DFT results

## γ-MnO(OH) [No. 14]
r2SCAN+U results
highest phonon frequency ω_max: 3017 cm⁻¹
highest LO phonon frequency at Γ: 3017 cm⁻¹
⟨ωph⟩: 697 cm⁻¹
first-moment Debye temperature: 1336 K
largest phonon DOS gap: 1550 cm⁻¹
ZPVE: 129.5 meV per atom

## D8m W₅Si₃
DFT (r2SCAN) results
highest phonon frequency ω_max: 473 cm⁻¹
⟨ωph⟩: 221 cm⁻¹
first-moment Debye temperature: 424 K
largest phonon DOS gap: 9 cm⁻¹
ZPVE: 41.1 meV per atom
cV(298 K): 0.177 J/g·K

## Ba4 In1 Nb1 O8 [No. 65]
DFT (r2SCAN) results
highest phonon frequency ω_max: 770 cm⁻¹
⟨ωph⟩: 258 cm⁻¹
first-moment Debye temperature: 496 K
largest phonon DOS gap: 54 cm⁻¹
ZPVE: 48.0 meV per atom
cV(298 K): 0.337 J/g·K

## Au2 Ba1 S6 Te2 [No. 2]
r2SCAN+rVV10 results
highest phonon frequency ω_max: 380 cm⁻¹
highest LO phonon frequency at Γ: 380 cm⁻¹

## Bi1 O6 Pt1 Sb1 [No. 163]
DFT (r2SCAN) results
highest phonon frequency ω_max: 675 cm⁻¹
⟨ωph⟩: 359 cm⁻¹
first-moment Debye temperature: 688 K
largest phonon DOS gap: 134 cm⁻¹
ZPVE: 66.7 meV per atom
cV(298 K): 0.273 J/g·K

## Bi2 O10 Se3 [No. 15]
DFT (r2SCAN) results
highest phonon frequency ω_max: 914 cm⁻¹
highest LO phonon frequency at Γ: 914 cm⁻¹
⟨ωph⟩: 343 cm⁻¹
first-moment Debye temperature: 658 K
largest phonon DOS gap: 72 cm⁻¹
ZPVE: 63.8 meV per atom

## In7 Te10 [No. 155]
r2SCAN+rVV10 results
highest phonon frequency ω_max: 198 cm⁻¹
⟨ωph⟩: 104 cm⁻¹
first-moment Debye temperature: 200 K
largest phonon DOS gap: 19 cm⁻¹
ZPVE: 19.4 meV per atom
cV(298 K): 0.198 J/g·K

## Ag3 Mn1 S4 [No. 121]
DFT (r2SCAN) results
highest phonon frequency ω_max: 407 cm⁻¹
⟨ωph⟩: 166 cm⁻¹
first-moment Debye temperature: 318 K
largest phonon DOS gap: 103 cm⁻¹
ZPVE: 30.8 meV per atom
cV(298 K): 0.366 J/g·K

## Ba1 Mg1 Sn1 [No. 62]
DFT (r2SCAN) results
remark: may be too low, without LO-TO splitting
highest phonon frequency ω_max: 221 cm⁻¹

## Ag2 Fe2 O5 Se2 Sr3 [No. 139]
DFT (r2SCAN) results
highest phonon frequency ω_max: 775 cm⁻¹
highest LO phonon frequency at Γ: 775 cm⁻¹
⟨ωph⟩: 220 cm⁻¹
first-moment Debye temperature: 422 K
largest phonon DOS gap: 135 cm⁻¹
ZPVE: 41.0 meV per atom

## Bi1 O6 Sb1 Sr1 [No. 163]
DFT (r2SCAN) results
highest phonon frequency ω_max: 651 cm⁻¹
highest LO phonon frequency at Γ: 649 cm⁻¹
⟨ωph⟩: 345 cm⁻¹
first-moment Debye temperature: 662 K
largest phonon DOS gap: 91 cm⁻¹
ZPVE: 64.2 meV per atom

## MgBr2·2H2O [C2/m]
r2SCAN+rVV10 results
highest phonon frequency ω_max: 3645 cm⁻¹
highest LO phonon frequency at Γ: 3645 cm⁻¹
⟨ωph⟩: 851 cm⁻¹
first-moment Debye temperature: 1633 K
largest phonon DOS gap: 1880 cm⁻¹
ZPVE: 158.3 meV per atom

## O5 Si1 V1 Zn1 [No. 2]
r2SCAN+U results
highest phonon frequency ω_max: 1061 cm⁻¹
highest LO phonon frequency at Γ: 1036 cm⁻¹
⟨ωph⟩: 439 cm⁻¹
first-moment Debye temperature: 842 K
largest phonon DOS gap: 100 cm⁻¹
ZPVE: 81.7 meV per atom

## Cr5 O14 Sr5 [No. 166]
r2SCAN+U results
remark: has imaginary modes; may be too low, without LO-TO splitting
highest phonon frequency ω_max: 861 cm⁻¹

## CaY2O4 [Pnma]
DFT (r2SCAN) results
highest phonon frequency ω_max: 660 cm⁻¹
highest LO phonon frequency at Γ: 660 cm⁻¹
⟨ωph⟩: 298 cm⁻¹
first-moment Debye temperature: 573 K
largest phonon DOS gap: 45 cm⁻¹
ZPVE: 55.5 meV per atom

## Ge1 Hf3 [No. 86]
DFT (r2SCAN) results
highest phonon frequency ω_max: 229 cm⁻¹
⟨ωph⟩: 131 cm⁻¹
first-moment Debye temperature: 251 K
largest phonon DOS gap: 47 cm⁻¹
ZPVE: 24.4 meV per atom
cV(298 K): 0.158 J/g·K